formula	symmetry	case	method	remark	result
hexagonal SnTi3	-	+4.5% [11-20]/[0001] shear strain	DFT (PBEsol)	-	average nearest-neighbor distance 2.808 angstrom; shortest Ti–X distance (X in the first shell) 2.776 angstrom; distance from titanium to the furthest atom in its first coordination sphere 2.975 angstrom
Fe4B3	C2/c	-	r2SCAN meta-GGA	doubtful: it includes the strain energy of another functional's geometry	ΔH_f -0.21 eV per atom